Compound	Symmetry	System	Functional	Atomic volume [Å³ per atom]
orthorhombic WBI2Cl4	Pmma	-	r²SCAN+U+rVV10	31
LiVN2	I-42d	-	r²SCAN+rVV10	11
orthorhombic LiNi2MnO4	Cmce	-	r²SCAN+U	9
monoclinic Ni3GeP2	Cc	non-spin-polarized	r²SCAN	13